Calculated properties

* reaction W((CH3)3CN)2(N(CH3)2)2(g) + CH3OH(g) → W(s) + HN(CH3)2(g) + CH3NCH2(g) + 2 CH3CN(g) + CO(g) + 4 CH4(g): RPBE//rev-vdW-DF2 (remark: this method missed its lab check, putting depositions too far uphill) electronic energy change of the reaction, ΔE 1.31 eV, thermodynamic driving force as ΔG of reaction at 200 °C, each gas at 1 bar -4.32 eV, thermodynamic driving force as ΔG of reaction at 300 °C, each gas at 1 bar -5.36 eV, thermodynamic driving force as ΔG of reaction at 400 °C, each gas at 1 bar -6.39 eV
* CCCH2CH2C(O)O* dissociation to CCCH2CH2CO* + O* at the (100) surface of iridium: harmonic transition-state theory on r²SCAN+rVV10//rev-vdW-DF2 (remark: the same calculation in rev-vdW-DF2 missed its lab check on barriers) log10 of the forward rate constant in s⁻¹ at 200 °C 9.1, log10 of the forward rate constant in s⁻¹ at 300 °C 9.6, log10 of the forward rate constant in s⁻¹ at 400 °C 10.0, log10 of the reverse rate constant in s⁻¹ at 300 °C, per site at unit coverages 7.0
* gas-phase dissociation Ti(NMe2)3(OSiH3) → Ti(NMe2)2(OSiH3) + NMe2: PBE0-D3(BJ)//ωB97X-D3(BJ) (remark: not checked against measurements) bond dissociation energy D_0 3.21 eV
* A-type lanthanum sesquioxide, complex of a missing oxygen atom and aluminum at the lanthanum position, charge -1, spin 1/2, on the O site with 4 La at a mean 2.39 Å, about Cs symmetry, nucleus: La with 7 O at 2.36 to 2.83 Å, 3.79 Å from the atom with the most spin, mean of 2 alike: r²SCAN on HSE06 geometries (remark: hardly checked against measurements for such a metal; the orbital term is left out, and may be large; the isotropic part lacks core polarization) A_iso(¹³⁹La) -8.28 MHz, anisotropic ¹³⁹La hyperfine coupling constant b (A∥ = a + 2b) 1.48 MHz
* P_C associated with H near the interface of SiO2 on 4H-SiC(11-20), depth 2.1 Å in 4H-SiC, interface 1: HISS (remark: one site in one model; one charge is only metastable; the same calculation in HSE06 missed its lab check) thermodynamic transition level ε(0/-1) relative to the 4H-SiC valence band maximum 4.49 eV, thermodynamic transition level ε(0/-2) relative to the 4H-SiC valence band maximum 3.90 eV
* amorphous InGaZnO4 (cooled at 3 K/ps), In atom (with a share of the trapped electrons; neighbours O at 2.07, 2.14, 2.20, 2.28 and 2.43 Å; nearest metal In at 2.85 Å; 1.89 Å from the defect) at an O vacancy with one H 2.9 Å away (charge -1; as H on metal; the missing O was bonded to 3 In; the metals nearest to the vacant site are In at 1.9 Å, In at 1.9 Å, In at 2.0 Å, Zn at 2.9 Å and Ga at 3.5 Å): r2SCAN (remark: such values missed their lab check, which had only other elements; a learned potential made the glass; metals trap two of the electrons, and in HSE06 such forms are almost never as stable as charge +1; includes a lasting rearrangement of the glass; the sign means little, as η is near 1) indium-115 quadrupolar coupling C_Q 119 MHz, quadrupolar asymmetry parameter ηQ 0.93
* gas-phase dissociative ionization e⁻ + Mo(NCMe)2 → Mo(NCMe) + MeCN⁺ + 2 e⁻, NCMe: acetonitrile: PBE0-D3(BJ)//ωB97X-D3(BJ) (remark: not checked against measurements) thermochemical onset at 0 K 13.63 eV
* product complex of the gas-phase ligand exchange Ru(C2H5)Cp(CO)2 + BCl3 → RuCpCl(CO)2 + BCl2CH2CH3, S = 0: ωB97X-D3(BJ) Ru-C bond length (bond that breaks during the reaction) 3.98 Å, Mayer bond order of the Ru–C bond broken in the reaction 0.00, B-Cl bond length (bond that breaks during the reaction) 2.11 Å, Mayer bond order of the B–Cl bond broken in the reaction 0.61, distance between the Ru and Cl atoms that become bonded in the reaction 2.39 Å, Mayer bond order of the new Ru–Cl bond made by the reaction 0.71
* amorphous Si2N2O with 1.7 × 10¹⁴ NH2/cm², 3.4 × 10¹⁴ OH/cm² and 3.4 × 10¹⁴ NH/cm², etch step (*N)(*O)2Si(NH2) + HF(g) + HF(g) → (*O)2SiF(NH2) + *NH + HF(g) (HF breaking the Si-N back bond, with a second HF as the proton's relay), fourfold-coordinated Si, initially 1.63/1.64 Å from its O neighbors and 1.71/1.72 Å from its N neighbors, 1.72 Å bond dissociates, 1.18 nm² simulation cell: rev-vdW-DF2//r²SCAN+rVV10 (remark: not checked against measurements; its edge-sharing tetrahedra may be unusually reactive; one patch of a glass that a learned potential made; one site of one small amorphous model; the surface is metastable, as it has a lower form) ΣE(isolated products) − ΣE(isolated reactants) -0.44 eV, reaction energy ΔEr (free reactants to adsorbed products, desorption excluded) -0.91 eV, energy required to desorb the volatile reaction product 0.47 eV
* polar dissociation of gaseous WF5(NiPr2) under electron impact (negative ion: WF5⁻, positive ion: rearranged NiPr2⁺): PBE0-D3(BJ)//ωB97X-D3(BJ) (remark: not checked against measurements) thermochemical onset at 0 K 5.37 eV
* 3C-carborundum (F-43m), complex of oxygen at the carbon position and antisite carbon on the silicon sublattice, 3C polytype, charge +1, spin 1/2, about C3v symmetry, nucleus: Si with 4 C at 1.87 to 1.92 Å, 2.67 Å from the atom with the most spin, mean of 3 alike: DD-PBE0 on HSE06 geometries (remark: the isotropic part lacks core polarization) ²⁹Si isotropic hyperfine coupling constant -43.4 MHz, anisotropic ²⁹Si hyperfine constant b (A∥ = a + 2b) -3.10 MHz
* lone Mg adatom on stepped Ag(111) at the B step (triangular microfacet): PBEsol adatom energy at the step bottom relative to the terrace -0.557 eV